Simulation summary

According to rev-vdW-DF2, the reaction CCCHO* → HCO* + C2* on Mo(111) (remark: this method missed its lab check) has an ETS − EIS, with the adsorbed reactant as initial state of 0.36 eV.